DFT results

crystal & space group & functional & largest spin moment on one atom [μB] \\
\hline
Al$_{7}$Ni$_{2}$Ca$_{3}$ & R$\bar{3}$m & PBE & 0.000 \\